Relaxed structures from a DFT study of CH2CHCH adsorbed on Al-terminated Ni2Al3(10-11)

They can include metastable forms and reference structures, such as a clean host or a free molecule. Learned potentials proposed many of the starting structures, and made any amorphous part.

A slab (Al60C3H4Ni30), relaxed in rev-vdW-DF2 with the first 50 atoms held:
97
Lattice="11.7163 0 0 -5.5533 10.3166 0 0 0 25" pbc="T T F"
Al 5.361 1.13 6
Al 1.908 3.193 6
Al -1.546 5.256 6
Al 6.716 7.32 6
Al 3.262 9.383 6
Al 2.685 0.572 6.107
Al 8.154 1.882 6.054
Al -0.769 2.635 6.107
Al 4.7 3.946 6.054
Al 7.493 4.698 6.107
Al 1.246 6.009 6.054
Al 4.039 6.762 6.107
Al -2.208 8.072 6.054
Al 0.585 8.825 6.107
Al 6.055 10.136 6.054
Ni 9.837 0.777 7.418
Ni 6.383 2.841 7.418
Ni 2.929 4.904 7.418
Ni -0.524 6.967 7.418
Ni -3.978 9.031 7.418
Ni 7.162 0.221 7.528
Ni 3.708 2.284 7.528
Ni 0.254 4.348 7.528
Ni -3.2 6.411 7.528
Ni 5.063 8.474 7.528
Al 2.598 0.427 8.839
Al -0.856 2.49 8.839
Al 7.407 4.553 8.839
Al 3.953 6.617 8.839
Al 0.499 8.68 8.839
Al 5.391 1.179 8.892
Al 8.184 1.932 8.946
Al 1.937 3.243 8.892
Al 4.73 3.995 8.946
Al -1.517 5.306 8.892
Al 1.276 6.059 8.946
Al 6.746 7.369 8.892
Al -2.178 8.122 8.946
Al 3.292 9.433 8.892
Al 6.085 10.185 8.946
Ni 7.074 0.074 10.257
Ni 3.62 2.138 10.257
Ni 0.166 4.201 10.257
Ni -3.287 6.264 10.257
Ni 4.975 8.328 10.257
Ni 0.945 1.582 10.366
Ni 9.207 3.645 10.366
Ni 5.753 5.708 10.366
Ni 2.299 7.771 10.366
Ni -1.155 9.835 10.366
Al 4.667 3.851 11.642
Al 1.197 5.931 11.639
Al -2.26 7.976 11.617
Al 5.984 10.059 11.64
Al 2.601 0.435 11.678
Al 8.092 1.768 11.711
Al -0.844 2.496 11.689
Al 7.404 4.558 11.7
Al 3.959 6.636 11.709
Al 5.402 1.215 11.81
Al 1.968 3.288 11.758
Al -1.495 5.339 11.756
Al 6.767 7.412 11.756
Al 0.534 8.738 11.762
Al 3.314 9.46 11.831
Ni 9.128 3.506 13.14
Ni -1.288 9.624 13.13
Ni 0.884 1.409 13.163
Ni 5.629 5.539 13.185
Ni -0.502 7.003 13.229
Ni 2.17 7.608 13.232
Ni -3.958 9.13 13.241
Ni 9.867 0.895 13.253
Ni 6.493 2.891 13.309
Ni 3.008 4.963 13.26
Al 2.796 0.627 14.419
Al -0.684 2.699 14.424
Al 4.596 3.631 14.418
Al 7.528 4.826 14.432
Al 1.099 5.707 14.402
Al 6.626 7.365 14.448
Al -2.42 7.785 14.373
Al 5.897 9.96 14.416
Al 5.497 1.014 14.536
Al 1.951 3.152 14.459
Al -1.555 5.226 14.474
Al 4.03 6.814 14.468
Al 0.448 8.647 14.595
Al 3.264 9.408 14.611
Al 8.229 1.98 14.755
C 0.8 10.067 15.89
C 2.281 10.148 16.268
C 8.279 1.262 16.607
H 0.105 10.123 16.756
H 9.306 1.297 17.013
H 2.505 9.439 17.092
H 7.6 1.747 17.333

A slab (Al60C3H4Ni30), relaxed in rev-vdW-DF2 with the first 50 atoms held:
97
Lattice="11.7163 0 0 -5.5533 10.3166 0 0 0 25" pbc="T T F"
Al 5.361 1.13 6
Al 1.908 3.193 6
Al -1.546 5.256 6
Al 6.716 7.32 6
Al 3.262 9.383 6
Al 2.685 0.572 6.107
Al 8.154 1.882 6.054
Al -0.769 2.635 6.107
Al 4.7 3.946 6.054
Al 7.493 4.698 6.107
Al 1.246 6.009 6.054
Al 4.039 6.762 6.107
Al -2.208 8.072 6.054
Al 0.585 8.825 6.107
Al 6.055 10.136 6.054
Ni 9.837 0.777 7.418
Ni 6.383 2.841 7.418
Ni 2.929 4.904 7.418
Ni -0.524 6.967 7.418
Ni -3.978 9.031 7.418
Ni 7.162 0.221 7.528
Ni 3.708 2.284 7.528
Ni 0.254 4.348 7.528
Ni -3.2 6.411 7.528
Ni 5.063 8.474 7.528
Al 2.598 0.427 8.839
Al -0.856 2.49 8.839
Al 7.407 4.553 8.839
Al 3.953 6.617 8.839
Al 0.499 8.68 8.839
Al 5.391 1.179 8.892
Al 8.184 1.932 8.946
Al 1.937 3.243 8.892
Al 4.73 3.995 8.946
Al -1.517 5.306 8.892
Al 1.276 6.059 8.946
Al 6.746 7.369 8.892
Al -2.178 8.122 8.946
Al 3.292 9.433 8.892
Al 6.085 10.185 8.946
Ni 7.074 0.074 10.257
Ni 3.62 2.138 10.257
Ni 0.166 4.201 10.257
Ni -3.287 6.264 10.257
Ni 4.975 8.328 10.257
Ni 0.945 1.582 10.366
Ni 9.207 3.645 10.366
Ni 5.753 5.708 10.366
Ni 2.299 7.771 10.366
Ni -1.155 9.835 10.366
Al 8.128 1.799 11.647
Al 1.183 5.95 11.644
Al 6.029 10.064 11.633
Al 5.445 1.251 11.675
Al -0.833 2.495 11.713
Al 4.629 3.871 11.654
Al 7.435 4.596 11.718
Al 3.942 6.641 11.715
Al 6.759 7.421 11.731
Al -2.266 7.976 11.661
Al 2.631 0.496 11.778
Al 1.937 3.297 11.78
Al -1.487 5.34 11.771
Al 0.543 8.727 11.767
Al 3.344 9.471 11.76
Ni -1.244 9.66 13.115
Ni 6.435 2.945 13.21
Ni 9.097 3.461 13.225
Ni 5.641 5.542 13.171
Ni -3.938 9.094 13.184
Ni 9.894 0.879 13.265
Ni 0.865 1.338 13.323
Ni 2.978 4.981 13.286
Ni -0.511 7.06 13.271
Ni 2.14 7.571 13.295
Al 5.283 1.168 14.29
Al 7.954 1.61 14.421
Al -0.657 2.798 14.424
Al 0.999 5.606 14.377
Al 4.109 6.889 14.442
Al 6.783 7.263 14.404
Al 3.16 9.412 14.445
Al 5.836 9.759 14.366
Al 2.054 3.051 14.473
Al 4.613 3.76 14.471
Al 7.483 4.712 14.503
Al -1.665 5.325 14.469
Al -2.33 7.966 14.565
Al 0.489 8.806 14.668
Al 2.723 0.368 14.75
C -2.614 9.371 16.304
H -3.562 8.999 16.723
C -0.083 9.035 16.651
H 0.139 10.101 16.821
C -1.505 8.732 16.854
H 0.565 8.43 17.301
H -1.71 7.875 17.514

A slab (Al60C3H4Ni30), relaxed in rev-vdW-DF2 with the first 50 atoms held:
97
Lattice="11.7163 0 0 -5.5533 10.3166 0 0 0 25" pbc="T T F"
Al 5.361 1.13 6
Al 1.908 3.193 6
Al -1.546 5.256 6
Al 6.716 7.32 6
Al 3.262 9.383 6
Al 2.685 0.572 6.107
Al 8.154 1.882 6.054
Al -0.769 2.635 6.107
Al 4.7 3.946 6.054
Al 7.493 4.698 6.107
Al 1.246 6.009 6.054
Al 4.039 6.762 6.107
Al -2.208 8.072 6.054
Al 0.585 8.825 6.107
Al 6.055 10.136 6.054
Ni 9.837 0.777 7.418
Ni 6.383 2.841 7.418
Ni 2.929 4.904 7.418
Ni -0.524 6.967 7.418
Ni -3.978 9.031 7.418
Ni 7.162 0.221 7.528
Ni 3.708 2.284 7.528
Ni 0.254 4.348 7.528
Ni -3.2 6.411 7.528
Ni 5.063 8.474 7.528
Al 2.598 0.427 8.839
Al -0.856 2.49 8.839
Al 7.407 4.553 8.839
Al 3.953 6.617 8.839
Al 0.499 8.68 8.839
Al 5.391 1.179 8.892
Al 8.184 1.932 8.946
Al 1.937 3.243 8.892
Al 4.73 3.995 8.946
Al -1.517 5.306 8.892
Al 1.276 6.059 8.946
Al 6.746 7.369 8.892
Al -2.178 8.122 8.946
Al 3.292 9.433 8.892
Al 6.085 10.185 8.946
Ni 7.074 0.074 10.257
Ni 3.62 2.138 10.257
Ni 0.166 4.201 10.257
Ni -3.287 6.264 10.257
Ni 4.975 8.328 10.257
Ni 0.945 1.582 10.366
Ni 9.207 3.645 10.366
Ni 5.753 5.708 10.366
Ni 2.299 7.771 10.366
Ni -1.155 9.835 10.366
Al 8.105 1.81 11.647
Al 4.65 3.848 11.623
Al 1.168 5.924 11.634
Al 6.016 10.029 11.64
Al 2.61 0.428 11.698
Al -0.845 2.515 11.712
Al 1.958 3.28 11.748
Al 7.43 4.589 11.739
Al 3.961 6.634 11.683
Al -2.263 7.965 11.701
Al 0.498 8.693 11.696
Al 3.319 9.479 11.744
Al 5.421 1.217 11.772
Al 6.767 7.392 11.819
Al -1.512 5.336 11.857
Ni 0.845 1.402 13.129
Ni 5.61 5.506 13.127
Ni 2.216 7.613 13.117
Ni 9.89 0.829 13.235
Ni 9.102 3.482 13.248
Ni 2.955 4.975 13.213
Ni -1.247 9.682 13.192
Ni 6.433 2.927 13.286
Ni -0.477 7.06 13.258
Ni -3.903 9.099 13.282
Al 2.704 0.675 14.449
Al 8.009 1.589 14.419
Al 1.773 3.247 14.435
Al 4.499 3.679 14.397
Al 1.165 5.881 14.421
Al 4.033 6.748 14.438
Al 0.66 8.879 14.445
Al 3.331 9.313 14.437
Al 5.971 9.943 14.442
Al 5.355 1.115 14.479
Al -0.767 2.564 14.483
Al 7.492 4.747 14.522
Al 6.591 7.351 14.546
Al -2.239 7.977 14.63
Al -1.357 5.129 14.69
C 7.615 6.252 15.843
C -2.76 6.859 16.265
C -1.72 5.781 16.559
H 6.987 5.933 16.703
H -0.786 6.189 16.987
H -2.909 7.558 17.115
H -2.109 5.008 17.248

A slab (Al60C3H4Ni30), relaxed in rev-vdW-DF2 with the first 50 atoms held:
97
Lattice="11.7163 0 0 -5.5533 10.3166 0 0 0 25" pbc="T T F"
Al 5.361 1.13 6
Al 1.908 3.193 6
Al -1.546 5.256 6
Al 6.716 7.32 6
Al 3.262 9.383 6
Al 2.685 0.572 6.107
Al 8.154 1.882 6.054
Al -0.769 2.635 6.107
Al 4.7 3.946 6.054
Al 7.493 4.698 6.107
Al 1.246 6.009 6.054
Al 4.039 6.762 6.107
Al -2.208 8.072 6.054
Al 0.585 8.825 6.107
Al 6.055 10.136 6.054
Ni 9.837 0.777 7.418
Ni 6.383 2.841 7.418
Ni 2.929 4.904 7.418
Ni -0.524 6.967 7.418
Ni -3.978 9.031 7.418
Ni 7.162 0.221 7.528
Ni 3.708 2.284 7.528
Ni 0.254 4.348 7.528
Ni -3.2 6.411 7.528
Ni 5.063 8.474 7.528
Al 2.598 0.427 8.839
Al -0.856 2.49 8.839
Al 7.407 4.553 8.839
Al 3.953 6.617 8.839
Al 0.499 8.68 8.839
Al 5.391 1.179 8.892
Al 8.184 1.932 8.946
Al 1.937 3.243 8.892
Al 4.73 3.995 8.946
Al -1.517 5.306 8.892
Al 1.276 6.059 8.946
Al 6.746 7.369 8.892
Al -2.178 8.122 8.946
Al 3.292 9.433 8.892
Al 6.085 10.185 8.946
Ni 7.074 0.074 10.257
Ni 3.62 2.138 10.257
Ni 0.166 4.201 10.257
Ni -3.287 6.264 10.257
Ni 4.975 8.328 10.257
Ni 0.945 1.582 10.366
Ni 9.207 3.645 10.366
Ni 5.753 5.708 10.366
Ni 2.299 7.771 10.366
Ni -1.155 9.835 10.366
Al 4.661 3.855 11.638
Al 1.19 5.932 11.628
Al 2.603 0.45 11.712
Al 8.083 1.802 11.656
Al -0.848 2.501 11.71
Al 7.432 4.582 11.749
Al 3.971 6.64 11.688
Al -2.279 7.959 11.692
Al 0.496 8.663 11.657
Al 6.014 10.052 11.654
Al 5.394 1.202 11.844
Al 1.956 3.301 11.751
Al -1.478 5.336 11.753
Al 6.759 7.424 11.757
Al 3.314 9.481 11.771
Ni -1.255 9.662 13.108
Ni 0.833 1.407 13.227
Ni 9.09 3.452 13.209
Ni 2.966 5.043 13.216
Ni 5.659 5.523 13.178
Ni -0.503 7.06 13.244
Ni 2.215 7.587 13.178
Ni 9.903 0.861 13.287
Ni 6.4 2.88 13.336
Ni -3.88 9.093 13.284
Al 0.66 8.915 14.337
Al 7.986 1.577 14.435
Al 1.927 3.2 14.431
Al 4.499 3.711 14.383
Al -1.686 5.337 14.429
Al 1.021 5.717 14.375
Al 4.145 6.852 14.428
Al 6.862 7.233 14.429
Al 5.933 9.82 14.416
Al 2.715 0.609 14.485
Al -0.707 2.782 14.451
Al 7.468 4.66 14.545
Al 3.294 9.349 14.473
Al 5.319 1.048 14.708
Al -2.2 8.036 14.704
C 3.973 0.849 16.252
C -1.771 8.63 16.648
H 3.621 1.779 16.718
H -0.679 8.461 16.669
C -2.12 10.026 16.861
H -2.259 7.955 17.364
H -2.937 10.201 17.579
